Calculated properties

[r2SCAN+rVV10] Ta₄C₃ in R3m: average volume per atom = 12 Å^3/atom
[r2SCAN meta-GGA] (101) CeAsO surface in I4/mmm: surface formation energy = 0.6 J/m²
[r2SCAN meta-GGA] Nd₃Ag₄Sn₄ in Immm (remark: 4f moments left out): net magnetic moment μ = 0.0 μ_B/atom
[HSE06 with spin-orbit coupling where it matters, averaged at 300 K, over all directions] In₇GaAs₈ in F-43m: average effective mass of holes with the HSE06 hybrid functional = 0.46 m_e
[r2SCAN meta-GGA] (100) strontium magnesium pyrophosphate surface in P2₁/c: surface formation energy = 0.7 J/m²
[r2SCAN+U] CuMnTe₄O₁₀ in P4₂/nbc (remark: the magnetic order is undecided): net magnetic moment μ = 0.0 μ_B/atom
[r2SCAN+rVV10] K₃Ge(OH)S₃·H₂O in P-1: depth of the hole polaron level = 1.69 eV, EST (hole) = 0.60 eV
[r2SCAN meta-GGA] ZnNi₄O₅ in C2/m, neutral oxygen monovacancy: total magnetic moment difference (cell with one vacancy minus perfect cell) = 0.00 Bohr magnetons
[r2SCAN+rVV10] AuSn3Se2 in P-3m1: modulus of elasticity in shear = 22 GPa, Young modulus = 59 GPa
[r2SCAN meta-GGA] (203) FeRh₅Ga₄ surface in P4/mmm: surface formation energy = 2.0 J/m²
[RPBE] CdSnBiSb in R3m (remark: on (0001)): RPBE electric double-layer capacitance = 14.1 μF/cm², E_pzc from RPBE = -0.73 V
[r2SCAN, from the Fermi surface] NbGe in P2₁3: average plasma frequency ωp = 3.96 eV
[r2SCAN meta-GGA] MoCr₇ in R-3m: modulus of elasticity in shear = 117 GPa, Young modulus = 263 GPa
[a search for surface states (r2SCAN+rVV10)] CuMgInTe3 in Cm (remark: may differ on a face or cut of like energy): computed Eg(surface, semilocal) = 0.86 eV
[PET-MAD, on structures that it relaxed and DFT didn't] (107) Ce₂NiGa₁₀ surface in I4/mmm (remark: on (107), next to Ce and Ga): energy barrier for dissociating gaseous N₂ on the surface from a machine learning force field (MLFF), with structures optimised by the same model = 1.72 eV, activation energy for N₂* dissociation (ML potential energies and geometries) = 2.02 eV, transition-state energy for N₂ dissociation (MLIP energies and geometries) = 1.72 eV, E_ads(dissociated N₂, adjacent fragments, MLIP//MLIP) = 0.41 eV
[the RPA on parting layers (on PBEsol's orbitals, with r2SCAN+rVV10's spacing and relaxation)] KPb₂(CO₃)₂F in P6₃/mmc: ACFDT-RPA exfoliation energy E_exf = 34.7 meV/Å^2